DFT results

Crystal  Space group  System  Theory  Specific surface energy [J m⁻²]
(101̄)-oriented VSe₄ surface  C2/c  Se-terminated, with 2 Se and Se beneath  r2SCAN+rVV10  0.20
(0001)-oriented InBiO₂ surface  P6₃/mmc  terminated by a half layer of Bi, with O beneath  r²SCAN  1.08
(110)-oriented Ag₂Ba₅ surface  C2/c  Ba-terminated, with BaAg beneath  r²SCAN  0.42
(101̄4)-oriented Cu₃Ni surface  R3̄m  Cu3Ni-terminated, with Cu3Ni beneath  r²SCAN  1.73
BaY2O4  Fd-3m  (111) surface, ending in half a plane of Y over Ba  r²SCAN  1.23
Ba3AlO  Pm-3m  (111) surface, ending in half a plane of O over Ba3Al  r2SCAN+rVV10  0.72
YbB6  Pm-3m  (111) surface, ending in 3 B over Yb  r²SCAN  1.96
(201)-oriented AgCu₇ surface  Cmmm  AgCu7-terminated, with AgCu7 beneath  r²SCAN  1.41